the reaction C2H4* → CH2CH* + H* on Ru(10-11)
functional: optB88-vdW//rev-vdW-DF2
remark: not checked against measurements
energy change of the surface reaction, each species adsorbed on its own: -0.21 eV

InGaZnO4 with an amorphous structure, Ga atom (bonded to 4 O; 3.98 Å from the defect) at an O vacancy (charge 0; the missing O was bonded to 3 In and 1 Ga; nearest metals Ga at 1.8 Å, In at 2.0 Å, In at 2.3 Å, In at 2.6 Å and Ga at 3.6 Å)
functional: HSE06 on r2SCAN geometries
remark: such values missed their lab check; a learned potential made the glass; it may ionize in a larger cell
nuclear quadrupole coupling constant C_Q of ⁷¹Ga: 15.7 MHz